Simulation summary

| Formula | Symmetry | System | Theory | Remark | ΔEf [eV] |
|---|---|---|---|---|---|
| ordered SnS0.5Se0.5 | No. 31 | neutral Se vacancy, 32-atom cell, from the pure elements | LDA | doubtful: it includes the strain energy of another functional's geometry | 2.5 |
| Ag2GaAlS4 | I-4 | neutral Ag-on-S antisite, 32-atom cell, from the pure elements | WC | doubtful: it includes the strain energy of another functional's geometry | 3.7 |
| ScCu2InO4 (scandium copper indium oxide) | No. 164 | neutral Sc interstitial, 32-atom cell, from the pure elements | SevenNet-l3i5 (machine-learned potential) | - | -0.6 |
| SiGe | I-4m2 | neutral Ge vacancy (next to 2 Ge and 2 Si), 30-atom cell, Si-rich | PET-MAD-S 1.6 (machine-learned potential) | - | 3.3 |
| ordered Ge0.625Si0.375 | No. 156 | neutral Ge vacancy (site 1 of 5), 32-atom cell, Si-rich | r2SCAN | - | 2.8 |
| AuAsO4 | No. 15 | neutral Au vacancy, 36-atom cell, from the pure elements | vdW-DF | doubtful: it includes the strain energy of another functional's geometry | 4.2 |
| CeMn2Ge2 (cerium manganese germanide) | No. 139 | neutral Ce vacancy, 25-atom cell, from the pure elements | PET-OMat-S (machine-learned potential) | - | 3.6 |
| Sr2TiNbO6 (strontium titanium niobium oxide) | No. 87 | neutral Sr vacancy, 30-atom cell, from the pure elements | PBE | - | 3.2 |